DFT results

w-AlN, substitutional Ca impurity at the Al site adjacent to a substitutional S impurity at the N site (Ca_Al–S_N), charge +1, spin 1/2, about Cs symmetry, nucleus: S with 3 Al at 2.18 to 2.19 Å and 1 Ca at 2.47 Å, part of the defect, 3.52 Å from the atom with the most spin by DD-PBE0 on HSE06 geometries (remark: the isotropic part lacks core polarization) => A_iso(³³S) -0.47 MHz, b(³³S) [A∥ = a + 2b] 0.41 MHz